Computed values

- SnLa5 (space group C2/m, monoclinic): r2SCAN meta-GGA plasma frequency 3.47 eV, rms Fermi velocity 3.53 ×10⁵ m/s, resistivity times mean free path 15.3 ×10⁻¹⁶ Ω m², lowest plasma frequency 3.07 eV, highest plasma frequency 4.00 eV, resistivity times mean free path along best axis 11.9 ×10⁻¹⁶ Ω m²
- Ta3ScCa4N8 (space group R-3m, rhombohedral): r2SCAN meta-GGA reflectance (450 nm) 28 %, reflectance (550 nm) 17 %, reflectance (633 nm) 10 %, reflectance (650 nm) 8 %
- Zn2TbGdAs2O2 (space group P4mm, tetragonal): r2SCAN meta-GGA net moment without the 4f moments of Tb 0.00 μB per formula unit
- MgAg2Ga (space group P4/mmm): r2SCAN meta-GGA mean Bader charge (Mg) 1.59 e, mean Bader charge (Ag) -0.67 e, mean Bader charge (Ga) -0.25 e
- CuIrTi2 (space group P4/mmm, tetragonal): r2SCAN meta-GGA colour CIELAB (L*) 75, colour CIELAB (a*) 2, colour CIELAB (b*) 5, colour CIELAB (C*) 5
- PtCuSbSe3 (space group P212121, orthorhombic): r2SCAN meta-GGA distance to the next valence band 0.00 eV
- La2SbS (space group R-3m, rhombohedral): r2SCAN+rVV10 mean Bader charge (La) 1.58 e, mean Bader charge (Sb) -1.65 e, mean Bader charge (S) -1.52 e
- Ca2CuAl7 (space group P-4m2): r2SCAN meta-GGA mean interband ε2 from 800 to 2500 nm 32
- InBa2Sb2 (space group Cmc21, orthorhombic): r2SCAN+rVV10 unscreened plasma energy of free electrons 1.79 eV, least unscreened plasma energy over polarisations 1.04 eV, lowest plasmon 10.40 eV, interband onset 0.32 eV, sunlight absorbed by an opaque piece 64 %, daylight through a 10 nm film 39 %
- Cu3Zr4 (space group I4/mmm, tetragonal): r2SCAN meta-GGA plasma frequency 3.91 eV, rms Fermi velocity 3.99 ×10⁵ m/s, resistivity times mean free path 13.9 ×10⁻¹⁶ Ω m², lowest plasma frequency 3.23 eV, highest plasma frequency 4.21 eV, resistivity times mean free path along best axis 11.7 ×10⁻¹⁶ Ω m²
- Heusler Fe2TiSn (space group Fm-3m): r2SCAN meta-GGA mean Bader basin volume (Fe) 14.3 Å³, mean Bader basin volume (Ti) 10.4 Å³, mean Bader basin volume (Sn) 18.7 Å³
- C16H36N4NiO4P2S4 (space group P-1): r2SCAN+rVV10 nearest neighbours (N–H) 1.01 Å, nearest neighbours (H–C) 1.09 Å, nearest neighbours (N–C) 1.31 Å, nearest neighbours (C–O) 1.47 Å, nearest neighbours (P–O) 1.57 Å, nearest neighbours (C–S) 1.76 Å
- PrSO4Cl (space group P21/c, monoclinic): r2SCAN meta-GGA hole mass (along a) 0.91 m_e, hole mass (normal to the ab plane) 8.6 m_e, hole mass (along b) 8.9 m_e
- Pt5Mo (space group Cmmm, orthorhombic): r2SCAN meta-GGA nearest neighbours (Mo–Pt) 2.71 Å, nearest neighbours (Pt–Pt) 2.73 Å
- Ag2Gd2TeSe3 (space group Cm, monoclinic): r2SCAN+rVV10 hole mass (along [101]) 0.45 m_e, hole mass (along b) 0.54 m_e, hole mass (at 22° from c) 0.57 m_e
- AgTeO4 (space group Pca21, orthorhombic): r2SCAN meta-GGA nearest neighbours (Te–O) 1.90 Å, nearest neighbours (Ag–O) 2.11 Å
- IrNd3O7 (space group Pm, monoclinic): r2SCAN meta-GGA electron mass (at 3° from a) 5.9 m_e, electron mass (along b) 49 m_e
- PtNi8 (space group I4/mmm, tetragonal): r2SCAN meta-GGA site moments (Pt) 0.33 μB
- C8H8Br2O6 (space group P21/c, monoclinic): r2SCAN+rVV10 shifted to the HSE06 gap refractive index at long wavelengths 1.80, electronic permittivity 3.24, refractive index at 589 nm 1.85, birefringence at long wavelengths 0.343, birefringence at 589 nm 0.394, Abbe number 18
- CsTlSnSe2 (space group C2/m): r2SCAN+rVV10 mean Bader charge (Cs) 0.77 e, mean Bader charge (Tl) 0.45 e, mean Bader charge (Sn) 0.71 e, mean Bader charge (Se) -0.96 e
- Ti2ZrHfP2 (space group I4mm, tetragonal): r2SCAN meta-GGA interband ε2 (3 eV) 15, interband ε2 (5 eV) 9.7
- SrBa4Sb3O12 (space group Im-3m, cubic): r2SCAN meta-GGA field gradient Vzz (Ba) 3.45 ×10²¹ V/m², field gradient's asymmetry (Ba) 0.00, quadrupole coupling size (Ba) 19.7 MHz, highest NQR line (Ba) 9.86 MHz, field gradient Vzz (Sr) 0.00 ×10²¹ V/m², field gradient Vzz (Sb) -28.4 ×10²¹ V/m²
- C5H5Cl2N3 (space group Iba2, orthorhombic): r2SCAN+rVV10 nearest neighbours (H–N) 1.01 Å, nearest neighbours (C–H) 1.08 Å, nearest neighbours (C–N) 1.34 Å, nearest neighbours (C–C) 1.38 Å, nearest neighbours (C–Cl) 1.73 Å
- PbZr3O4F6 (space group Fm-3m): r2SCAN meta-GGA bulk over shear modulus 2.38, longitudinal sound speed 6.39 km/s, transverse sound speed 3.31 km/s, mean sound speed 3.71 km/s, Debye temperature 486 K, minimum lattice thermal conductivity 1.4 W/(m K)